compound  space group  method  result
Ga$_{2}$MgPt  Cmcm, no. 63  r2SCAN  platinum 5d occupation number per atom 9.1; DOS-weighted average of E − E$_{F}$ over occupied Pt 5d states -4.05 eV; gallium 4s occupation number per atom 1.2; DOS-weighted average of E − E$_{F}$ over occupied Ga 4s states -6.68 eV; gallium 4p occupation number per atom 2.4; DOS-weighted average of E − E$_{F}$ over occupied Ga 4p states -3.74 eV
CoNbTe$_{2}$  Cmce, no. 64  r²SCAN+rVV10  tellurium 5p occupation number per atom 4.2; DOS-weighted average of E − E$_{F}$ over occupied Te 5p states -3.68 eV
VNiGa2  P4/mmm  r2SCAN  vanadium 3d occupation number per atom 4.0; DOS-weighted average of E − E$_{F}$ over occupied V 3d states -1.87 eV; nickel 3d occupation number per atom 8.9; DOS-weighted average of E − E$_{F}$ over occupied Ni 3d states -2.15 eV; gallium 4s occupation number per atom 1.0; DOS-weighted average of E − E$_{F}$ over occupied Ga 4s states -7.66 eV
AgCY$_{2}$  R$\bar{3}$m, no. 166  r2SCAN  yttrium 4d occupation number per atom 1.9; silver 4d occupation number per atom 9.8; DOS-weighted average of E − E$_{F}$ over occupied Ag 4d states -5.08 eV; carbon 2p occupation number per atom 3.4; DOS-weighted average of E − E$_{F}$ over occupied C 2p states -1.89 eV
M'-type O$_{4}$TaYb  -  r2SCAN  ytterbium 5d occupation number per atom 1.1; mean energy of the filled ytterbium 5d states measured from the valence band edge -3.33 eV; ytterbium 4f occupation number per atom 13; mean energy of the filled ytterbium 4f states measured from the valence band edge -1.30 eV; tantalum 5d occupation number per atom 2.3; mean energy of the filled tantalum 5d states measured from the valence band edge -3.89 eV
S$_{11}$Y$_{8}$  Cmcm, no. 63  r2SCAN  yttrium 4d occupation number per atom 1.8; sulfur 3p occupation number per atom 4.8; DOS-weighted average of E − E$_{F}$ over occupied S 3p states -4.63 eV
Co$_{3}$ZnZr$_{3}$  Cmcm, no. 63  r2SCAN  zirconium 4d occupation number per atom 3.2; DOS-weighted average of E − E$_{F}$ over occupied Zr 4d states -2.20 eV; cobalt 3d occupation number per atom 8.0; DOS-weighted average of E − E$_{F}$ over occupied Co 3d states -1.83 eV; zinc 3d occupation number per atom 9.9; DOS-weighted average of E − E$_{F}$ over occupied Zn 3d states -7.31 eV
C$_{9}$H$_{12}$Cl$_{2}$N$_{4}$  P$\bar{1}$, no. 2  r²SCAN+rVV10  chlorine 3p occupation number per atom 5.4; mean energy of the filled chlorine 3p states measured from the valence band edge -1.70 eV
C$_{8}$H$_{12}$FeK$_{2}$N$_{12}$  R$\bar{3}$, no. 148  r²SCAN+rVV10  potassium 3p occupation number per atom 6.0; mean energy of the filled potassium 3p states measured from the valence band edge -12.35 eV; iron 3d occupation number per atom 6.8; mean energy of the filled iron 3d states measured from the valence band edge -1.31 eV; carbon 2p occupation number per atom 2.3; mean energy of the filled carbon 2p states measured from the valence band edge -4.34 eV
Cu$_{2}$PrSn$_{2}$  P4/nmm, no. 129  r2SCAN  tin 5p occupation number per atom 3.1; DOS-weighted average of E − E$_{F}$ over occupied Sn 5p states -3.02 eV
Ca$_{2}$GaPd$_{2}$Zn  Ibam, no. 72  r2SCAN  gallium 4p occupation number per atom 2.5; DOS-weighted average of E − E$_{F}$ over occupied Ga 4p states -3.13 eV
PtSbTi$_{6}$  Pm$\bar{3}$, no. 200  r2SCAN  titanium 3d occupation number per atom 3.0; DOS-weighted average of E − E$_{F}$ over occupied Ti 3d states -1.27 eV; platinum 5d occupation number per atom 8.8; DOS-weighted average of E − E$_{F}$ over occupied Pt 5d states -3.94 eV; antimony 5s occupation number per atom 1.5; DOS-weighted average of E − E$_{F}$ over occupied Sb 5s states -10.75 eV
C$_{14}$H$_{13}$NOS  P2$_{1}$, no. 4  r²SCAN+rVV10  nitrogen 2p occupation number per atom 3.3; mean energy of the filled nitrogen 2p states measured from the valence band edge -6.44 eV; sulfur 3p occupation number per atom 4.0; mean energy of the filled sulfur 3p states measured from the valence band edge -2.70 eV
Ce$_{3}$NpRb$_{3}$S$_{8}$  R$\bar{3}$m, no. 166  r²SCAN+rVV10  rubidium 4p occupation number per atom 6.0; mean energy of the filled rubidium 4p states measured from the valence band edge -11.67 eV; cerium 5d occupation number per atom 1.7; cerium 4f occupation number per atom 1.2; mean energy of the filled cerium 4f states measured from the valence band edge -0.35 eV; neptunium 6d occupation number per atom 2.2
Mn$_{2}$PdPt$_{9}$  P4/mmm, no. 123  r2SCAN  manganese 3d occupation number per atom 5.5; DOS-weighted average of E − E$_{F}$ over occupied Mn 3d states -2.96 eV; palladium 4d occupation number per atom 9.3; DOS-weighted average of E − E$_{F}$ over occupied Pd 4d states -2.75 eV; platinum 5d occupation number per atom 9.0; DOS-weighted average of E − E$_{F}$ over occupied Pt 5d states -3.44 eV
ClInK$_{6}$S$_{4}$  P6$_{3}$mc, no. 186  r²SCAN+rVV10  potassium 3p occupation number per atom 6.0; mean energy of the filled potassium 3p states measured from the valence band edge -12.82 eV; indium 5s occupation number per atom 0.9; mean energy of the filled indium 5s states measured from the valence band edge -5.41 eV; indium 5p occupation number per atom 1.7; sulfur 3p occupation number per atom 5.1
Si$_{2}$V$_{3}$  P4/mbm, no. 127  r2SCAN  vanadium 3d occupation number per atom 4.1; DOS-weighted average of E − E$_{F}$ over occupied V 3d states -2.11 eV; silicon 3p occupation number per atom 3.0; DOS-weighted average of E − E$_{F}$ over occupied Si 3p states -4.25 eV
GaNiPd  Pnma, no. 62  r2SCAN  gallium 4p occupation number per atom 2.3; DOS-weighted average of E − E$_{F}$ over occupied Ga 4p states -3.79 eV
WO(PO4)  P212121  r²SCAN+U  tungsten 5d occupation number per atom 3.2; mean energy of the filled tungsten 5d states measured from the valence band edge -5.38 eV; phosphorus 3p occupation number per atom 1.0; mean energy of the filled phosphorus 3p states measured from the valence band edge -7.13 eV; oxygen 2p occupation number per atom 5.0; mean energy of the filled oxygen 2p states measured from the valence band edge -4.82 eV
CHfMn$_{2}$Si  Cmcm, no. 63  r2SCAN  hafnium 5d occupation number per atom 2.9; manganese 3d occupation number per atom 5.9; DOS-weighted average of E − E$_{F}$ over occupied Mn 3d states -2.48 eV; silicon 3p occupation number per atom 3.1; DOS-weighted average of E − E$_{F}$ over occupied Si 3p states -4.03 eV; carbon 2p occupation number per atom 3.4
Ag$_{2}$BaSrZn$_{2}$  P$\bar{3}$m1, no. 164  r2SCAN  barium 5p occupation number per atom 6.0; DOS-weighted average of E − E$_{F}$ over occupied Ba 5p states -14.12 eV; silver 4d occupation number per atom 9.9; DOS-weighted average of E − E$_{F}$ over occupied Ag 4d states -5.07 eV; zinc 3d occupation number per atom 10; DOS-weighted average of E − E$_{F}$ over occupied Zn 3d states -7.51 eV
La$_{3}$NSb$_{3}$  C2/m, no. 12  r²SCAN+rVV10  antimony 5p occupation number per atom 3.5; DOS-weighted average of E − E$_{F}$ over occupied Sb 5p states -2.32 eV; nitrogen 2p occupation number per atom 3.8; DOS-weighted average of E − E$_{F}$ over occupied N 2p states -2.91 eV
La2Ag3In  Fmmm  r2SCAN  indium 5s occupation number per atom 1.3; DOS-weighted average of E − E$_{F}$ over occupied In 5s states -5.64 eV; indium 5p occupation number per atom 2.3; DOS-weighted average of E − E$_{F}$ over occupied In 5p states -1.77 eV
Ti6CuSb2  P-62m  r2SCAN  antimony 5p occupation number per atom 3.8; DOS-weighted average of E − E$_{F}$ over occupied Sb 5p states -3.81 eV